compound, space group, case, theory, remark, result
HfO2 on SiO2 (both amorphous), -, Si atom (bonded to 1 H at 1.49 Å and 3 O at 1.60 to 1.63 Å; bonded to the added H; 1.3 Å into the amorphous SiO2 from the interface) at an O vacancy with added H (charge +1; at the interface) in a stack, HSE06 ΔSCF, atoms' shifts narrowly missed their lab check; one small model of the interface; the frozen core made Si's shifts 12% too large in test molecules, Si 2p core-level shift (CLS) referenced to the same atom in the defect-free cell 0.68 eV
α-cristobalite SiO2(101) with a surface OCH3 density of 4.9 nm⁻², -, "B atom (in BCl2; bonded to 2 Cl, and to O of the surface) of reacted BCl3 (split into BCl2 (on O) and CH3Cl (with CH3 from the slab, with no bond to the surface)), areal coverage of 0.61 per square nanometer", PBEsol ΔSCF on r²SCAN+rVV10 geometries, "its lab check passed, but had no case like this; other products may be lower", "B 1s core-level binding energy (CLBE, from the surface's pre-adsorption vacuum level, aligned to one measured peak) 198.06 eV"
(111)-oriented bixbyite In2O3 with a bare surface, -, "Cl atom (bonded to 2 In of the surface) of reacted BCl3 (split into BCl2 (on O) and Cl (on In)), areal coverage of 0.56 per square nanometer", PBEsol ΔSCF on r²SCAN+rVV10 geometries, "its lab check passed, but had no case like this; other products may be lower", "Cl 2p3/2 core-level binding energy (CLBE, from the surface's pre-adsorption vacuum level, aligned to one measured peak) 203.52 eV"
bare monoclinic HfO2(001), -, "N atom (bonded to 2 C and Hf, and to Hf of the surface; N-C 1.47 Å, N-Hf 2.29 Å, N-surface Hf 2.22 Å) of intact adsorbed HfCp(NMe2)3, coverage 0.95 per nm²", HSE06 ΔSCF on r²SCAN+rVV10 geometries, "its lab check passed, but had no case like this; the surface is metastable, as it has a lower form; partly dissociated, with a bond stretched by over 18%; a bond of the surface opens", "N 1s core-level binding energy (CLBE, from the surface's pre-adsorption vacuum level, aligned to one measured peak) 403.28 eV"
(SH + H)/Ge(100)-(2×1) with one pair on every dimer and all pairs oriented alike along the row, -, "gain peak (mostly the antisymmetric C-H stretch of CH3 bonded to Si) in the infrared difference spectrum (after less before, reacting groups only, field normal to the surface, 20 cm-1 line width) of the step S-H* + SiMe3(NMe2) → S-SiMe3* + HNMe2, 1.3 nm² per periodic cell", r²SCAN+rVV10, the product may have lower forms, ω_harm 3102 cm⁻¹
tetragonal ruthenium oxide (RuO2), P42/mnm, "bound F–vacancy pair, with the vacancy on the Ru site,, F coordinated by 2 Ru and 2 O, host O displaced from the lattice sites", DFT (r2SCAN), "run without spin, though r2SCAN would give the crystal moments; rough, from a coarse k-mesh", trace of the relaxation volume tensor 3.1 Å^3
bilayer of MoSiGeN4 (N-Si-N-Mo-N-Ge-N from the bottom) on MoSiGeN4 (N-Ge-N-Mo-N-Si-N from the bottom) sliding from AbBcBbA BcCaCcB to AbBcBbA CaAbAaC stacking, -, "stacking notation starts at the bottom, capitals mark anions", rev-vdW-DF2, not checked against measurements, "lattice parameter fixed to that of the isolated monolayer 2.955 angstrom; electrostatic potential step change (top − bottom, in vacuum) -329.2 mV; half the magnitude of the change in 2D out-of-plane polarization on switching 1.457 pC/m; maximum interlayer shear stress 511 MPa; 2D stiffness coefficient C11 of a single layer 487.8 N/m; 2D stiffness coefficient C12 of a single layer 145.2 N/m"
HCHO coadsorbed with EtCp on Rh(111) (EtCp preadsorbed at 1.9 nm⁻²), -, slab cell with a surface area of 1.57 nm², optB88-vdW//rev-vdW-DF2, the same calculation in rev-vdW-DF2 missed its lab check on clean surfaces; the clean surface's cell may differ in width, ΔE_ads relative to the clean surface (positive = weaker adsorption) 0.07 eV
amorphous oxide of In and Ga in the atomic ratio 1:2, -, "Ga atom (bonded to 5 O at 1.84 to 2.07 Å), pristine structure from quench run 4", LAK on r²SCAN geometries, such values missed their lab check; a learned potential made the glass, ⁷¹Ga C_Q -19.4 MHz
tetragonal (P42/nmc) HfO2 co-doped with 9.38 at.% La and 9.38 at.% V (cation basis), -, "fully relaxed, single Hf26La3V3O64 SQS", DFT (LDA), "not checked against measurements; the tetragonal cell is distorted, and is tetragonal only on average", mean optical dielectric constant 5.43
"Ge-H bond oxidation by CH3CO3H with HF in aqueous solution, GeH(SiH3)2-H cluster model of SiGe", -, "1 mol dm⁻³ preassociated etchant, 3 further water molecules treated explicitly, oxidation in one elementary step", ωB97M-V/C-PCM//B3LYP-D4, "this method missed its lab check; B3LYP-D4 and ωB97M-V disagree, so the saddle may be misplaced; probably too high, as this functional overestimates saddles with a long O-O bond; ωB97M-V's barriers for Ge and SiGe are far above those from measured etch rates", Gibbs free energy of activation ΔG‡ at 25 °C for the greatest climb from the reactants or any previously reached minimum 134.4 kJ/mol; lg(k/s⁻¹) per bond from Eyring theory at 25 °C and c(preassociated etchant) = 1 mol/L -10.8
hydroxylated (0001) surface of α-Al2O3 at a bridging OH coverage of 15.3 nm⁻², -, "band of the Ru-C stretch of C bonded to O and Ru (one mode per cell) at the reacting site after the step Ru(dmbd)(CO)3 → Ru(dmbd)(CO)2* + CO (dmbd = 2,3-dimethylbutadiene), 1.4 nm² per periodic cell", rev-vdW-DF2, "not checked against measurements; the product may have lower forms; less sure, as it couples to atoms that were held", IR band intensity per simulation cell (electric field along the surface normal) 1.5 km/mol
interstitial O atom near the interface of a SiO2 layer on Si(110), -, "interface 1, depth 4.8 Å (a-SiO2), coordinated by 2 Si at charge 0 and by 2 Si at charge -2, EF = Si VBM, O2 reference molecules", HISS, one site in one model; the defect moves or rebonds away from this site; its depth differs with its charge; not checked against measurements, "formation energy, charge state -1 2.49 eV"
Mg substituting for Rh at the Σ3 (111)[1-10] symmetric tilt grain boundary in CsCl-type RhAl, -, one solute atom per 0.61 nm², RPBE, not checked against measurements; the fracture surfaces are metastable, "change in Griffith work of interfacial separation per solute atom (Rice-Wang, negative if embrittling), solute at the energetically preferred site on either fracture surface -1.33 eV"
bare (110) surface of GaP, -, "etch step *PH2 + *PH → *P + PH3(g) (PH3 forming from PH2 and a neighbouring PH; once the site has reacted with 3 HCl), A_cell = 1.25 nm²", r²SCAN+rVV10, not checked against measurements; a better way to the gas may need less; the initial surface may have a lower form, "overall energy barrier (largest increase from any state to a subsequent one, including desorption) 2.28 eV"
Si40O40N18C10H14 model of amorphous SiOCN with 11 at.% hydrogen, -, "reaction Si-O + HCl → Si-Cl + H-O of one molecule with one Si-O bond, one site picked for a low-lying TS, d(Si–O) = 1.62 Å, ∠Si–O–Si = 111°, attacked Si bound to 3 O + 1 N, leaving O to 2 Si", PBE0-D3(BJ) on r²SCAN+rVV10 geometries, the same calculation in r2SCAN+rVV10 missed its lab check on reaction energies; the glass is a bond-switching model; the attacked bond doesn't fully break, "energy of reaction from the separated gas molecule and glass, negative when energetically favored 0.03 eV"
β-Si3N4(0001) with 6.0 NH2 and 6.0 NH per nm², -, "reaction N-SiH2Me* + NH3 → N-SiHMe(NH2)* + H2 (co-reactant's ligand exchange; following N-H* + SiH3Me → N-SiH2Me* + H2; the grafted Si is bonded to one NH of the surface), 1.50 nm² cell", r²SCAN+rVV10, charges from the smooth valence density, AIM charge of the reacting Si atom in the transition structure 2.88 e
"hydroxylated tetragonal SrTiO3(001) surface with SrO termination in reconstructed form, carrying OH that bridge two Sr and lattice OH, after 0.8 HF per nm² have adsorbed", -, 1.21 nm² slab cell, rev-vdW-DF2//r²SCAN+rVV10, "a rebuilt layer, which a real surface needn't reach", "E_vac(modified) − E_vac(unmodified), each relative to the potential deep in the slab 0.08 eV"
amorphous In-Ga-Zn-O (In:Ga:Zn = 2:3:1), -, "O atom (bonded to 2 In and 1 Ga at 1.84 to 2.12 Å), pristine structure from quench run 8", LAK on r²SCAN geometries, such values missed their lab check; a learned potential made the glass, ¹⁷O quadrupolar coupling constant C_Q 4.53 MHz
encounter complex in the gas-phase protolytic reaction of Ta(CH3O)5 with HCl yielding Ta(CH3O)4Cl and CH3OH, -, calculated as a singlet, ωB97X-D3(BJ), -, hydrogen–oxygen distance for the bond that the reaction forms 1.71 angstrom; Mayer bond order of the H–O bond formed in the reaction 0.07
sinoite (Si2N2O), -, "F(O), total magnetic moment 0 μB for q = +1 and 1 μB for q = 0", hybrid DFT (HSE06), one charge is never the lowest (negative U), (+/0) donor level above the valence band 4.50 eV; (+/0) donor level below the conduction band 2.10 eV
cubic Ir, Fm-3m, "cleavage along a (111) plane doped with In at Ir sites, indium sheet concentration 3.91/nm², equivalent to 1 in every 4 primitive planar cells, neutral supercell, split at an interlayer distance of 2.22 Å and then relaxed, In on the exposed face", DFT (r2SCAN), -, q_Bader(In) 0.81 e; minimum In-Ir distance 2.807 angstrom; height of indium relative to the outermost substrate atom 0.70 angstrom
"a rearranged form of bare monoclinic ZrO2(001), after replacing 8.4 O per nm² by S", -, 1.07 nm² cell, r²SCAN+rVV10, "a rebuilt layer, which a real surface needn't reach", broken backbonds per supercell 2
AlN(0001) surface with three F atoms per four surface Al atoms, -, "C atom (bonded to 3 H and N; C-N 1.52 Å) of intact adsorbed SiMe3(NMe2), areal coverage of 1.00 per square nanometer", HSE06 ΔSCF on r²SCAN+rVV10 geometries, "its lab check passed, but had no case like this; the slab has an unscreened polarization field; the slab's own field lowers the top's lines by roughly 0.55 eV against the substrate's; a bond of the surface opens", "C 1s core-level binding energy (CLBE, from the surface's pre-adsorption vacuum level, aligned to one measured peak) 290.95 eV"
"cleavage of hydrogen from surface-bound AlHF2, with AlF2 and H both staying adsorbed, on Ni2Al3(10-11) terminated by aluminum", -, -, harmonic transition-state theory on rev-vdW-DF2, this method missed its lab check on barriers, "200 °C forward rate constant, log10(k/s⁻¹) 8.3; 300 °C forward rate constant, log10(k/s⁻¹) 9.2; 400 °C forward rate constant, log10(k/s⁻¹) 9.8; log₁₀(k_−1/s⁻¹), reverse step, per site with θ = 1 for each reacting adsorbate, T = 300 °C 10.8; log10 of the fraction of gas-phase collisions with the surface that lead to reaction at 300 °C 0.0"
CuAu-type In0.5Ga0.5As, -, "In(As), chemically ordered alloy, most stable configuration at every charge state", hybrid DFT (HSE06), not checked against measurements, "minimum principal component of the elastic dipole tensor for q = 0 (positive = expansive) -7.2 eV; intermediate eigenvalue of the elastic dipole tensor in charge state 0 (positive for lattice expansion) 9.2 eV; elastic dipole tensor, max. principal value (q = 0, > 0 for expansion) 11.5 eV"
cubic C, Fd-3m, "O(C), total magnetic moment 0 μB for q = 0 and 1 μB for q = -1", DFT (r2SCAN), the spin is unsure; may be a broken-symmetry spin state, mass-weighted displacement ΔQ between charge states 0 and -1 0.41 amu^½ Å; largest shift in atomic position between the relaxed 0 and -1 charge states 0.08 angstrom
gaseous Mn(OH)(CO)3, -, name: tricarbonyl(hydroxo)manganese, G0W0@ωB97X-D3(BJ)//ωB97X-D3(BJ), not checked against measurements, "EB of occupied level 1 (numbered from the HOMO, degenerate levels grouped) 8.8 eV; EB of occupied level 2 (numbered from the HOMO, degenerate levels grouped) 8.9 eV; EB of occupied level 3 (numbered from the HOMO, degenerate levels grouped) 11.9 eV; EB of occupied level 4 (numbered from the HOMO, degenerate levels grouped) 14.8 eV; EB of occupied level 5 (numbered from the HOMO, degenerate levels grouped) 15.9 eV; EB of occupied level 6 (numbered from the HOMO, degenerate levels grouped) 16.3 eV"
amorphous oxide of In and Zn in the atomic ratio 1:3, -, "O atom (bonded to 1 In and 3 Zn at 1.91 to 2.19 Å), pristine structure from quench run 6", r²SCAN with semicore states, such values missed their lab check; a learned potential made the glass, ¹⁷O quadrupolar coupling constant C_Q 2.13 MHz
Rh(CO) adsorbed on Si-terminated MnP-structured RhSi(011) (b < a < c) precovered with 15.2 Si nm⁻², -, slab cell with a surface area of 1.58 nm², rev-vdW-DF2, -, closest Rh(ads)–Si(surf) contact 2.33 angstrom; adsorbate Rh–C bond length 1.93 angstrom; adsorbate C–O bond length 1.15 angstrom
OH-terminated amorphous Ta2O5 (4.7 OH nm⁻²), -, "surface Ta atom (bonded to 5 O, and to N of the adsorbate; 3.7 Å below the adsorbate-free surface's top heavy atom) beside the adsorbed product of the step O-Ti(NMe2)3* + H2O → O-Ti(NMe2)2(OH)* + HNMe2 (earlier: Ti(NMe2)4 binds at O-H and loses NMe2 as HNMe2), areal coverage of 0.79 per square nanometer", r²SCAN on r²SCAN+rVV10 geometries, "one small patch, and a learned potential made the glass; the surface is metastable, as it has a lower form; the product may have lower forms", "Bader effective charge of tantalum in the ground state 2.92 e; Bader charge on Ta in the core-hole state, including the charge of the hole 2.77 e"
amorphous oxide of In and Ga in the atomic ratio 3:1, -, "O atom (of a hydroxyl; neighbours Ga at 1.91 Å (which has 4 O), In at 2.23 Å (6 O); H at 0.995 Å; 1.0 Å from the defect) at interstitial H (charge -1; as a hydroxyl; nearest metals Ga at 2.3 Å, In at 2.7 Å, In at 2.8 Å, In at 2.9 Å and In at 3.1 Å)", LAK on r²SCAN geometries, "such values missed their lab check; a learned potential made the glass; metals trap two of the electrons, and in HSE06 such forms are almost never as stable as charge +1; includes a lasting rearrangement of the glass; the sign means little, as η is near 1", ¹⁷O quadrupolar coupling constant C_Q -3.56 MHz; EFG asymmetry parameter η 0.83